DFT results

Calculations on Sr3PtO6 (R-3) with r²SCAN yield a size of the spin moment per oxygen atom with spin-orbit interaction included of 0.12 μ_B and a net spin moment μS from a spin-orbit calculation of 1.46 μB per formula unit.
Calculations on monoclinic Cs3YU2Se6 (C2/m, No. 12) with r²SCAN+rVV10 yield an Y-site Vzz of 1.12 ×10²¹ V/m² and an EFG asymmetry (Y) of 0.09.